ωB97M-V//r²SCAN+rVV10 run on amorphous SiO2 surface with an OH density of 4.1 nm⁻², (ethylcyclopentadienyl)(pyrrolyl)ruthenium adsorbed on a full inhibitor layer of bis(dimethylamino)dimethylsilane (bound by SiMe2(NMe2)2 + H* → SiC4H12N* + C2H7N; 2.1 per nm²), less one molecule per cell,, lateral cell area: 1.45 nm² (remark: not checked against measurements; one patch of a glass that a learned potential made; the reference layer relaxed to a lower form; the slab has a lower form) finished: E_ads of the molecule (negative = bound) = -1.09 eV
r²SCAN+rVV10 run on bare W(110) surface, HfCl4 adsorbed on a full inhibitor layer of HCOOH (bound by HCOOH → CHO2* + ½ H2; 7.4 per nm²), less one molecule per cell,, lateral cell area: 1.48 nm² (remark: not checked against measurements) finished: E_ads of the molecule (negative = bound) = -1.96 eV
optB88-vdW//r²SCAN+rVV10 run on bare Ru(0001) surface, bis(ethylcyclopentadienyl)ruthenium adsorbed on a full inhibitor layer of (dimethylamino)trimethylsilane (bound by SiMe3(NMe2) → SiC5H14N* + ½ H2; 1.9 per nm²), less one molecule per cell,, lateral cell area: 1.57 nm² (remark: not checked against measurements) finished: E_ads of the molecule (negative = bound) = -0.83 eV
r²SCAN+rVV10 run on amorphous Si3N4 with 4.3 NH2 and 4.3 NH per nm², bis(2,4-dimethylpentadienyl)ruthenium adsorbed on a full inhibitor layer of acetylacetone (enol) (bound by Hacac + NH2* → C5H7O2* + NH3; 3.4 per nm²), less one molecule per cell,, 1.16 nm² cell (remark: not checked against measurements; one patch of a glass that a learned potential made; the slab has a lower form) finished: E_ads of the molecule (negative = bound) = -0.86 eV
HSE06-D3(BJ)//r²SCAN+rVV10 run on amorphous Al2O3 surface with an OH density of 7.2 nm⁻², BCl3 adsorbed, lateral cell area: 1.11 nm² (remark: not checked against measurements; includes a surface proton's move; one patch of a glass that a learned potential made; the slab has a lower form) finished: E_ads of the molecule (negative = bound) = -1.97 eV